Computed values

Within optB88-vdW//rev-vdW-DF2, Rh(acac)(CO)2 adsorbed on Rh(211) precovered with 5.6 CH3 per nm² (1.78 nm² cell, acac: acetylacetonate) (remark: the same calculation in rev-vdW-DF2 missed its lab check on clean surfaces; an adsorbed state may be short-lived) is found to have a change in adsorption energy relative to the clean surface (positive = weaker binding) of 1.75 eV.